Computed values

Q: What does rev-vdW-DF2 give for the band of the Hf-O stretch of OH bonded to Hf (mixed with the bend of OH bonded to Hf; the lower in wavenumber of 2 such; one mode per cell) at the reacting site before the step Hf-O-H* + SiMe3(NMe2) → Hf-O-SiMe3* + HNMe2 (earlier: HfCl4 binds at O-H and loses Cl as HCl, then H2O replaces the grafted group's Cl with OH, releasing HCl (three times)) on α-cristobalite SiO2(101) with 4.9 single silanols per nm² (1.6 nm² cell)?
A: The average length of the stretching bonds is 1.999 angstrom.